{"compound": "cobalt disilicide (CoSi₂)", "space_group": "Fm-3m", "system": "decohesion at a (111) layer of silicon atoms substituting for cobalt, fluorite (C1) lattice, Si areal density 2.05 nm⁻², i.e. 1 Si per 4 in-plane primitive cells, charge-neutral supercell, cut between planes spaced 1.53 Å, both fracture surfaces Si-terminated", "method": "DFT (r2SCAN)", "remark": "not checked against measurements", "change in unrelaxed cleavage energy per Si atom with respect to the pristine crystal [eV]": -0.67, "maximum traction under rigid separation [GPa]": 29.8, "relative change in peak traction with respect to the pure crystal [%]": -2.9}